## ZnSbN (No. 8), Al dopant on a Zn site (AlZn) (site 2 of 2), on 1 of 10 sublattice sites
DFT (LDA) results
remark: doubtful: the average over energy may be far from the value at the Fermi level itself, and can even change the other way
density of states N(E) averaged over approximately EF ± 0.4 eV: 0.171 states/eV per atom

## NaCaIrH6 (No. 216), neutral Ir-on-Na antisite defect (IrNa), 72-atom supercell, referenced to the pure elements
DFT-r2SCAN results
formation energy: 4.8 eV

## Na2PdH6 (Fm-3m), (111) surface, 12.5 Å film
DFT-r2SCAN results
IP: 6.0 eV

## AuAgSb (No. 216), neutral Sb vacancy (VSb), 24-atom supercell, referenced to the pure elements
DFT-PBEsol results
formation energy: 1.9 eV

## Ta2MoN3 (No. 189)
DFT (LDA) results
remark: doubtful: it includes the strain energy of another functional's geometry
formation energy per atom: -1.3 eV atom⁻¹

## La3BiO (No. 166), S dopant on an O site (SO), on 1 of 9 sublattice sites
HSEsol results
density of states N(E) averaged over approximately EF ± 0.4 eV: 0.834 states/eV per atom

## KNaLi4Ag2I8 (No. 8)
DFT-HSE06 results
polycrystalline longitudinal elastic wave velocity vl: 2.297 km s⁻¹
shear sound speed (polycrystalline): 0.954 km s⁻¹
elastic Debye temperature θD: 95.65 K

## Fr2AgAuCl6 (No. 139), (100) face, 7.2 Å slab
DFT-HSE06 results
surface energy γ: 0.1 J/m^2

## B20 NiSi
HSE03 results
density of states N(E) averaged over approximately EF ± 0.4 eV: 0.269 states/eV per atom

## LiInSi2O6 (No. 15), (001) face, 10.1 Å slab
SevenNet-0 (machine-learned potential) results
surface energy γ: 1.2 J/m^2

## Co4Zn (No. 87)
PBEsol+DMFT results
calculated bandgap energy: 0.0 eV

## Ti3Sn (Pm-3m), Mn substituting for Ti, 1 in 24
DFT-r2SCAN results
remark: doubtful: the cells may be in different spin or electronic states, so their differences needn't come from the stated change
⟨dNN⟩ (dopant site, 12-fold coordination): 2.927 Å
relative change in mean atomic volume: 1.123 %

## V2W6CN7 (No. 156), P dopant on a N site (P_{N}) (site 7 of 7), doped with 4.76% phosphorus
PBEsol+DMFT results
largest long-lived d-shell local moment in the paramagnetic state: 0.204 μB
largest unscreened (instantaneous) d-shell local moment: 1.760 μB

## LaVNiP2 (No. 119), (100) face, 7.6 Å slab
DFT-r2SCAN results
maximum site-projected spin moment: 2.037 μB

## MnPd12Au3 (P4/mmm)
DFT-r2SCAN results
remark: doubtful
spin polarisation in the vicinity of the Fermi level: -12.17 %

## AgAlO2 (No. 122), neutral native O interstitial (O_{i}), 32-atom supercell, referenced to the pure elements
MACE-MPA-0 (machine-learned potential) results
formation energy: 0.8 eV